Simulation summary

| Compound | Space group | Functional | Remark | Result |
|---|---|---|---|---|
| C₈H₂₀N₆O₄S₂ | #2 | r2SCAN+rVV10 | - | elastic constant C24 -4.3 GPa; elastic constant C25 -0.9 GPa; elastic constant C26 -11.3 GPa; elastic constant C34 -6.2 GPa; elastic constant C35 -1.7 GPa; elastic constant C36 -0.3 GPa |
| Ba₂SrPt | #65 | r2SCAN+rVV10 | elastically unstable | elastic constant C11 40.5 GPa; elastic constant C12 8.6 GPa; elastic constant C13 5.3 GPa; elastic constant C22 14.5 GPa; elastic constant C23 3.7 GPa; elastic constant C33 32.8 GPa |
| Rb2O2 | Immm | r2SCAN | - | elastic constant C11 44.3 GPa; elastic constant C12 20.3 GPa; elastic constant C13 16.2 GPa; elastic constant C22 53.3 GPa; elastic constant C23 21.7 GPa; elastic constant C33 55.0 GPa |
| Mg₅Pt₄Ag | #123 | r2SCAN | - | elastic constant C11 196 GPa; elastic constant C12 64.0 GPa; elastic constant C13 96.8 GPa; elastic constant C33 127 GPa; elastic constant C44 75.0 GPa; elastic constant C66 58.4 GPa |